Compound & System & Theory & Remark & Result \\
\hline
bare molybdenum(110) & MoCl5 adsorbed on a full inhibitor layer of butanoic acid (bound by nPrCOOH → C4H7O* + O* + ½ H2; 3.9 per nm²), surface cell area 1.54 nm² & transition-state theory on r2SCAN+rVV10 & not checked against measurements; the adsorbed precursor is ionized, so this holds only at about one per cell; with estimated vibrations & Arrhenius activation energy of molecular desorption (400 °C) 1.16 eV; log10 of the prefactor of molecular desorption in s⁻¹ (400 °C) 16.8; log10 of the rate constant of molecular desorption in s⁻¹ (250 °C) 5.6; log10 of the rate constant of molecular desorption in s⁻¹ (400 °C) 8.2; log10 of the rate constant of molecular desorption in s⁻¹ (550 °C) 9.7 \\
amorphous phase of In-Ga-Zn-O with 4:1:1 cation stoichiometry & In atom (with a share of the trapped electrons; neighbours O at 2.09, 2.09 and 2.11 Å; nearest metal Ga at 2.61 Å; 2.21 Å from the defect) at an O vacancy holding one H (charge -1; as H on metal; the missing O was bonded to 3 In and 1 Ga; nearest metals In at 2.2 Å, In at 2.2 Å, Ga at 2.6 Å, In at 2.9 Å and In at 3.0 Å) & LAK ΔSCF on r2SCAN geometries & not checked against measurements; a learned potential made the glass; metals trap two of the electrons, and in HSE06 such forms are almost never as stable as charge +1; includes a lasting rearrangement of the glass; without the cell's charged background, about 0.2 eV higher per unit of positive charge & core-level In 3d binding-energy shift (relative to its element's mean in the defect-free film) -0.26 eV \\
F⁻-mediated splitting of Si(OH)3-OSi(OH)3 (SiO2 model cluster) at its Si–O bond under aqueous conditions & 1 M etchant, 3 more waters treated explicitly, associative channel & PBE0-D3(BJ)/SMD//B3LYP-D4 & this method missed its lab check; the change with temperature is unreliable & log10 of the Eyring rate per bond in s⁻¹ (80 °C, 1 mol/L of etchant) 3.5 \\
Si3Ge (P-4m2) with Sb on 2.08% of the Ge sites (2.5×10²⁰ cm⁻³) & ordered alloy, periodic array of neutral dopants, at the undoped r2SCAN lattice, no spin-orbit coupling & TASK on r2SCAN geometries & the same calculation in HSE06 missed its lab check & optical effective mass (undoped host with as many electrons in rigid bands) 0.448 m_e; unscreened plasma energy (undoped host with as many electrons in rigid bands) 0.880 eV \\